Calculated properties

crystal & method & remark & result \\
\hline
the reaction AlH(N(CH3)3)* → Al(N(CH3)3)* + H* on Ru(0001) & RPBE//rev-vdW-DF2 & - & activation barrier relative to the adsorbed reactant 0.09 eV \\
(CH$_{3}$)$_{3}$CNH$_{2}$* → (CH$_{3}$)$_{3}$CNH* + H* on Mo(111) & r2SCAN+rVV10//rev-vdW-DF2 & the same calculation in rev-vdW-DF2 missed its lab check & activation barrier relative to the adsorbed reactant 0.68 eV; TS energy vs. gas-phase reactant -0.85 eV \\